pair of neutral Kr and Pb atoms in vacuum, state: lowest found, ratio: interaction energy / unscreened nuclear repulsion energy by scalar-relativistic r2SCAN (remark: not checked against measurements; lacks spin-orbit coupling, which matters here) -> screening function (3 Å apart) -1.86e-06, screening function (3.25 Å apart) -6.55e-06
sinoite (Si2N2O), defect pair of C substituting for N and a vacant N site, spin-1/2 center with charge +3 and roughly C1 symmetry by HSE06 -> net spin on all the C atoms 0.81 electrons, net spin on all the N atoms 0.08 electrons, net spin on all the O atoms 0.07 electrons, net spin on all the Si atoms 0.04 electrons
amorphous phase of In-Ga-Zn-O with 1:1:4 cation stoichiometry, O atom (bonded to 1 In and 3 Zn; 3.70 Å from the defect) at interstitial H (charge +1; as a hydroxyl; nearest metals Zn at 2.4 Å, Zn at 2.4 Å, Zn at 2.5 Å, Zn at 2.7 Å and Zn at 2.8 Å) by LAK on r2SCAN geometries (remark: such values missed their lab check; a learned potential made the glass) -> quadrupole coupling C_Q of ¹⁷O 1.64 MHz
HF-induced splitting of Ge(OH)3-OGeH3 (GeO2 model cluster) at its Ge–O bond with H3O⁺ as co-reactant under aqueous conditions, 3 additional explicit water molecules, 1 M preassociated etchant, associative pathway by r2SCAN-D4/SMD//B3LYP-D4 (remark: this method missed its lab check) -> Gibbs energy of the product complex relative to the separated reactants (25 °C) 9.1 kJ/mol
amorphous In-Ga-Zn oxide (In:Ga:Zn = 10:1:1), O atom (of a hydroxyl; neighbours Zn at 2.06 Å (which has 4 O), In at 2.24 Å (6 O), In at 2.30 Å (6 O); H at 0.972 Å; 0.97 Å from the defect) at interstitial H (charge -1; as a hydroxyl; nearest metals Zn at 2.5 Å, In at 2.6 Å, In at 2.7 Å, In at 3.4 Å and In at 3.6 Å) by r²SCAN (remark: not checked against measurements; a learned potential made the glass; it may ionize in a larger cell; metals trap two of the electrons, and in HSE06 such forms are almost never as stable as charge +1; includes a lasting rearrangement of the glass; without the cell's charged background, about 0.2 eV higher per unit of positive charge; with the core hole its sign may differ) -> initial-state O 1s binding-energy shift (relative to its element's mean in the defect-free film) 1.30 eV, initial-state O 1s binding-energy shift (relative to the same atom without the defect) 0.99 eV
W (space group Im-3m, #229), Co at a substitutional site by optB86b-vdW on r2SCAN geometries (remark: not checked against measurements) -> solution energy (against bulk Co) 1.08 eV
amorphous phase of In-Ga-Zn-O with 1:3:2 cation stoichiometry, H atom (neighbours Zn at 1.58 Å (which has 4 O); nearest O at 2.56 and 2.56 Å) at interstitial H (charge -1; as H on metal; nearest metals Zn at 1.6 Å, Ga at 2.2 Å, Zn at 2.7 Å, Ga at 2.9 Å and In at 3.0 Å) by LAK on r2SCAN geometries (remark: such values missed their lab check, which had only other elements; a learned potential made the glass; usually not the lowest form at this charge) -> quadrupole coupling C_Q of ²H 0.071 MHz, field-gradient asymmetry η 0.08
amorphous phase of In-Ga-Zn-O with 5:1:6 cation stoichiometry, O atom (bonded to 1 In, 1 Ga and 1 Zn; 3.57 Å from the defect) at interstitial H (charge -1; as H on metal; nearest metals In at 2.1 Å, In at 2.2 Å, In at 2.2 Å, In at 2.9 Å and Zn at 2.9 Å) by LAK on r2SCAN geometries (remark: such values missed their lab check; a learned potential made the glass; usually not the lowest form at this charge) -> quadrupole coupling C_Q of ¹⁷O 3.72 MHz
CH3C(O)CHCCH* → CH2C(O)CHCCH* + H* on Al/Ir-terminated IrAl(110) by harmonic transition-state theory on optB88-vdW//rev-vdW-DF2 (remark: the same calculation in rev-vdW-DF2 missed its lab check on barriers) -> log10 of the forward rate constant in s⁻¹ (200 °C) 3.5, log10 of the forward rate constant in s⁻¹ (300 °C) 5.0, log10 of the forward rate constant in s⁻¹ (400 °C) 6.1, log10 of the backward rate constant in s⁻¹ (300 °C, per site at unit coverages) 4.4
interstitial H in amorphous In-Ga-Zn oxide (In:Ga:Zn = 3:1:1), 168-atom sample no. 2 by HISS + transition-state theory with r2SCAN prefactors (remark: a learned potential made the glass; the activation energy is too high, to judge by measurements; the highest saddle's energy is only estimated) -> log10 of the defect's diffusivity in cm²/s (charge +1, at 100 °C) -19.8, log10 of the defect's diffusivity in cm²/s (charge +1, at 200 °C) -15.8, log10 of the defect's diffusivity in cm²/s (charge +1, at 300 °C) -13.2, log10 of the defect's diffusivity in cm²/s (charge +1, at 400 °C) -11.3
otherwise chlorine-terminated Si(001) 2x1 surface, reaction SiH2Cl2(g) → SiHCl2* + H* (dissociative adsorption) at the two atoms of one dimer (bare Si and bare Si), 2.36 nm² surface cell by transition-state theory on HSE06-D3(BJ)//r2SCAN+rVV10 (remark: r2SCAN+rVV10 missed its lab check on barriers) -> log10 of the rate of crossing the barrier in s⁻¹ (from the gas at 1 Torr, per free site, 400 °C) 3.9, log10 of the rate of crossing the barrier in s⁻¹ (from the gas at 1 Torr, per free site, 600 °C) 3.3, log10 of the rate of crossing the barrier in s⁻¹ (from the gas at 1 Torr, per free site, 800 °C) 3.0, log10 of the rate of crossing the barrier in s⁻¹ (from the gas at 1 Torr, per free site, 1000 °C) 2.8, log10 of the rate constant of crossing the barrier in s⁻¹ (from the adsorbed state, 400 °C) 9.6, log10 of the rate constant of crossing the barrier in s⁻¹ (from the adsorbed state, 600 °C) 10.2
Mg-doped wurtzite ZnO with Mg on 16.7% of cation sites, no applied stress, one SQS realization with cell contents Zn40Mg8O48, uniformly poled (one domain) by LDA (remark: not checked against measurements) -> piezoelectric constant e33 1.37 C/m², piezoelectric constant e31 -0.68 C/m², piezoelectric constant e15 -0.52 C/m², piezoelectric constant e31,f of a clamped film -1.41 C/m²